Stillinger-Weber (force field) predicts that hexagonal Zn₃SeTe₂ in P6₃mc has a modulus of rigidity (Hill average) of 28.31 GPa, a Young's modulus (Voigt–Reuss–Hill average) of 74.77 GPa, a second-order elastic constant C11 of 113.5 GPa, a second-order elastic constant C12 of 55.27 GPa, a second-order elastic constant C13 of 45.34 GPa and a second-order elastic constant C33 of 107.4 GPa. GFN1-xTB (tight binding) predicts that Al2PAs in P3m1 (-1.2% biaxial strain in the (0001) plane) has a V/N of 21.1 Å^3/atom. r2SCAN+SOC predicts that hexagonal rhodium monoboride has a calculated electronic band gap of 0.00 eV. vdW-DF3-opt2 predicts that trigonal KLiMgTe₂ in P3m1 has an E_form of -1.08 eV atom⁻¹. PBEsol gives tetragonal Hg₂GeSiBi₄ in I4̄ a V/N of 33.9 Å^3/atom. HSE06 predicts that trigonal InGa₂N₂As in P3m1 (at 15 GPa) has a calculated electronic band gap of 0.00 eV. N12 predicts that NaAg2InCl6 in R3 (remark: doubtful) has a harmonic average of the effective mass of holes over crystal directions of 2.717 mₑ. HSE06 predicts that orthorhombic ZrAgZnIn in Cmm2 has an electronic density of states near the Fermi level (within about 0.4 eV) of 0.377 states/eV per atom. PBEsol gives rhombohedral Cs₄ZnSb₂ in R3̄m a conduction-band effective mass of 0.26 mₑ. r2SCAN gives trigonal In₃NAs₂ in P3m1 (-3% uniaxial strain along [0001]) a V/N of 23.6 Å^3/atom. LDA gives YNiP2 in I-4m2 an E_form of -1.17 eV atom⁻¹. PBEsol predicts that trigonal CdHg₂ZnTe₄ in P3m1 has a modulus of rigidity (Hill average) of 14.96 GPa, a Young's modulus (Voigt–Reuss–Hill average) of 40.18 GPa, a second-order elastic constant C11 of 62.01 GPa, a second-order elastic constant C12 of 34.42 GPa, a second-order elastic constant C13 of 28.27 GPa and a second-order elastic constant C33 of 79.13 GPa. HISS gives RuPtZnAl in F-43m a V/N of 13.4 Å^3/atom. PET-MAD-S 1.6 (machine-learned potential) gives rhombohedral tetraindium triselenide in R3̄m an E_form of -0.49 eV atom⁻¹. r2SCAN gives tetragonal EuMoCoP₂ in I4̄m2 (remark: doubtful: it relaxed to a cell whose proportions differ from the given one's by over 8%) a speed of sound (shear waves, polycrystal) of 2.078 km/s and a θ_D from elastic constants of 267.5 K. HSE06 predicts that NaYSeTe in R3m has a calculated electronic band gap of 2.02 eV. HSE06 gives Mg2ScZn in P4mm a calculated electronic band gap of 0.00 eV. PBEsol+DMFT predicts that cubic Co₃NiFe₄ in Im3̄m has a largest long-lived d-shell local moment in the paramagnetic state of 2.438 μ_B and a largest instantaneous d-shell magnetic moment of 2.692 μ_B. B3PW91 gives tetragonal Ag₂ZnSiTe₄ in I4̄2m a calculated electronic band gap of 1.20 eV. r2SCAN+D3(BJ) gives trigonal ZrN₂O₆F₂ in P3̄m1 a conduction-band effective mass of 0.86 mₑ. LDA gives CsRbSn2O3 in C2 a conduction-band effective mass of 1.01 mₑ. r2SCAN+rVV10 predicts that tetragonal In₂Ga₂AlSb₅ in I4̄m2 has a harmonic average of the effective mass of holes over crystal directions of 0.080 mₑ. r2SCAN gives tetragonal VZn₂Al in P4/mmm (on the lattice of NbZn2Al) (remark: without LO-TO splitting) a highest Γ-point phonon frequency of 291 1/cm. HSE06 predicts that tetragonal GaIn₄P₂As₃ in I4̄m2 has a calculated electronic band gap of 0.82 eV. HSE06 predicts that orthorhombic BeZnSeTe in Pmm2 (+3.6% uniaxial strain along [001]) (remark: doubtful: the step to a band edge, which was taken from another method's bands, may not hold here) has a calculated electronic band gap of 2.29 eV. vdW-DF2 gives triclinic W₂O₂I₅Br₃ in P1 a V/N of 33.3 Å^3/atom. r2SCAN gives tetragonal Cd₅STe₄ in I4̄m2 a second-order elastic constant C33 of 52.64 GPa, a second-order elastic constant C44 of 19.87 GPa, a Poisson's ratio from the Hill-averaged bulk and shear moduli of 0.352, a longitudinal sound speed in the polycrystalline material of 3.372 km/s, a speed of sound (shear waves, polycrystal) of 1.610 km/s and a θ_D from elastic constants of 167.9 K. HISS predicts that cubic trimanganese silicide in Pm3̄n (remark: doubtful) has a compression modulus of 74 GPa. r2SCAN gives rhombohedral Li₃MoO₃F₃ in R3 (at 4.5 GPa) a V/N of 9.6 Å^3/atom. LDA predicts that orthorhombic Ge₂Se in Cmcm (at 2 GPa) has a lowest q = 0 optical phonon frequency ν_opt (minus sign if imaginary) of 43.31 1/cm. HSE06 predicts that monoclinic In₄HfO₈ in C2/m (remark: without LO-TO splitting) has a highest Γ-point phonon frequency of 747 1/cm. r2SCAN gives Cs2ZnCl2F3 in Cmmm an E_form of -2.20 eV atom⁻¹.